Simulation summary

[ωB97M-V without VV10//ωB97X-D3(BJ)] gaseous BBr, name: boron monobromide: permanent dipole moment (PDM) = 1.40 D, mean static electronic polarizability ⟨α⟩ = 6.07 Å³
[PBE0-D3(BJ)] gaseous Ge(NH2)2(NMe2)2: dipole moment of the molecule, μ = 0.15 D, HOMO energy, E_HOMO = -5.99 eV, calculated energy difference between the LUMO and the HOMO = 5.63 eV, ZPE correction to the electronic energy = 570.0 kJ/mol, S°(298 K) = 480 J/(mol K), harmonic frequency of the strongest IR band = 2958 cm⁻¹
[scalar-relativistic r2SCAN] isolated neutral Be–Mo diatomic system, lowest-energy state found, μ > 0 for Mo(δ+) polarity: dipole moment at a separation of 0.1 Å = 0.87 D, dipole moment at a separation of 0.125 Å = 0.83 D, dipole moment at a separation of 0.15 Å = 0.80 D, dipole moment at a separation of 0.2 Å = 0.81 D, dipole moment at a separation of 0.25 Å = 0.90 D, dipole moment at a separation of 0.3 Å = 0.89 D
[ωB97M-V without VV10//ωB97X-D3(BJ)] gaseous InMe(dmp), name: (3-dimethylaminopropyl)(methyl)indium: permanent dipole moment (PDM) = 3.51 D